We ran r2SCAN shifted to the HSE06 gap on GaNpO6Y (P-31c) and found that its static index of refraction (electronic only) is 2.06, its electronic part of the relative permittivity (ε_el) is 4.24, its refractive index n (λ = 589 nm) is 2.11, its long-wavelength Δn is 0.110, its birefringence Δn at 589 nm is 0.122 and its Abbe coefficient is 27. When Cr3F12NaTl2 (C2/m) is calculated with r2SCAN+U shifted to the HSE06 gap, the static index of refraction (electronic only) is 1.60, the electronic part of the relative permittivity (ε_el) is 2.57, the refractive index n (λ = 589 nm) is 1.62, the long-wavelength Δn is 0.035, the birefringence Δn at 589 nm is 0.037 and the Abbe coefficient is 47. We ran r2SCAN+rVV10 shifted to the HSE06 gap on C3H13CaO11P (P21) and found that its static index of refraction (electronic only) is 1.53, its electronic part of the relative permittivity (ε_el) is 2.33, its refractive index n (λ = 589 nm) is 1.54, its long-wavelength Δn is 0.025, its birefringence Δn at 589 nm is 0.027 and its Abbe coefficient is 76. When Na3Ca2NbS6 (C2/m) is calculated with r2SCAN shifted to the HSE06 gap, the static index of refraction (electronic only) is 2.50, the electronic part of the relative permittivity (ε_el) is 6.25, the refractive index n (λ = 589 nm) is 3.14, the long-wavelength Δn is 0.111, the birefringence Δn at 589 nm is 0.230 and the direct-transition absorption onset at α = 1 × 10⁴ cm⁻¹ is 2.19 eV. We ran r2SCAN+rVV10 shifted to the HSE06 gap on Ag2HgS2Se2Sn (C2) and found that its static index of refraction (electronic only) is 2.95, its electronic part of the relative permittivity (ε_el) is 8.70, its refractive index n (λ = 589 nm) is 3.03, its long-wavelength Δn is 0.064, its birefringence Δn at 589 nm is 0.217 and its direct-transition absorption onset at α = 1 × 10⁴ cm⁻¹ is 0.77 eV. We ran r2SCAN shifted to the HSE06 gap on BiTa(P2O7)2 (P21/c) and found that its static index of refraction (electronic only) is 1.69, its electronic part of the relative permittivity (ε_el) is 2.84, its refractive index n (λ = 589 nm) is 1.71, its long-wavelength Δn is 0.039, its birefringence Δn at 589 nm is 0.045 and its Abbe coefficient is 35. We ran r2SCAN+rVV10 shifted to the HSE06 gap on AuLuS2 (P63/mmc) and found that its static index of refraction (electronic only) is 2.42, its electronic part of the relative permittivity (ε_el) is 5.84, its refractive index n (λ = 589 nm) is 2.55, its long-wavelength Δn is 0.310, its birefringence Δn at 589 nm is 0.354 and its direct-transition absorption onset at α = 1 × 10⁴ cm⁻¹ is 3.58 eV. We ran r2SCAN+rVV10 shifted to the HSE06 gap on MgTe (R-3m) and found that its static index of refraction (electronic only) is 2.31, its electronic part of the relative permittivity (ε_el) is 5.35, its refractive index n (λ = 589 nm) is 2.46, its long-wavelength Δn is 0.014, its birefringence Δn at 589 nm is 0.013 and its Abbe coefficient is 12. We ran r2SCAN+rVV10 shifted to the HSE06 gap on Dy2GeI2 (P-3m1) and found that its static index of refraction (electronic only) is 3.40, its electronic part of the relative permittivity (ε_el) is 11.5, its refractive index n (λ = 589 nm) is 2.64, its long-wavelength Δn is 0.865, its birefringence Δn at 589 nm is 0.773 and its direct-transition absorption onset at α = 1 × 10⁴ cm⁻¹ is 0.89 eV. We ran r2SCAN shifted to the HSE06 gap on Ag2CdZn3Ga2S8 (P1) and found that its static index of refraction (electronic only) is 2.34, its electronic part of the relative permittivity (ε_el) is 5.49, its refractive index n (λ = 589 nm) is 2.47, its long-wavelength Δn is 0.024, its birefringence Δn at 589 nm is 0.025 and its direct-transition absorption onset at α = 1 × 10⁴ cm⁻¹ is 2.73 eV. We ran r2SCAN shifted to the HSE06 gap on Ba3Bi2O6 (I4/mmm) and found that its static index of refraction (electronic only) is 2.35, its electronic part of the relative permittivity (ε_el) is 5.50, its refractive index n (λ = 589 nm) is 2.51, its long-wavelength Δn is 0.115, its birefringence Δn at 589 nm is 0.287 and its direct-transition absorption onset at α = 1 × 10⁴ cm⁻¹ is 1.70 eV. When O6PuSbTl (Cm) is calculated with r2SCAN shifted to the HSE06 gap, the static index of refraction (electronic only) is 2.10, the electronic part of the relative permittivity (ε_el) is 4.42, the refractive index n (λ = 589 nm) is 2.25, the long-wavelength Δn is 0.091, the birefringence Δn at 589 nm is 0.126 and the direct-transition absorption onset at α = 1 × 10⁴ cm⁻¹ is 2.26 eV. We ran r2SCAN shifted to the HSE06 gap on LiS3SmSr (C2/m) and found that its static index of refraction (electronic only) is 2.26, its electronic part of the relative permittivity (ε_el) is 5.10, its refractive index n (λ = 589 nm) is 2.37, its long-wavelength Δn is 0.052, its birefringence Δn at 589 nm is 0.064 and its direct-transition absorption onset at α = 1 × 10⁴ cm⁻¹ is 3.09 eV. We ran r2SCAN+U shifted to the HSE06 gap on Ca2K3MoO6 (C2/m) and found that its static index of refraction (electronic only) is 1.95, its electronic part of the relative permittivity (ε_el) is 3.80, its refractive index n (λ = 589 nm) is 2.04, its long-wavelength Δn is 0.097, its birefringence Δn at 589 nm is 0.214 and its direct-transition absorption onset at α = 1 × 10⁴ cm⁻¹ is 2.03 eV. We ran r2SCAN shifted to the HSE06 gap on GeN4Sr4 (C2/c) and found that its static index of refraction (electronic only) is 2.34, its electronic part of the relative permittivity (ε_el) is 5.49, its refractive index n (λ = 589 nm) is 2.56, its long-wavelength Δn is 0.063, its birefringence Δn at 589 nm is 0.149 and its direct-transition absorption onset at α = 1 × 10⁴ cm⁻¹ is 2.43 eV. When B9Li4S9 (P-1) is calculated with r2SCAN shifted to the HSE06 gap, the static index of refraction (electronic only) is 2.03, the electronic part of the relative permittivity (ε_el) is 4.13, the refractive index n (λ = 589 nm) is 2.10, the long-wavelength Δn is 0.081, the birefringence Δn at 589 nm is 0.094 and the Abbe coefficient is 22.